Computed values

| Compound | Space group | Method | Remark | Highest Γ-point phonon frequency [1/cm] |
|---|---|---|---|---|
| Ge9C | Cm | PBEsol | without LO-TO splitting | 618 |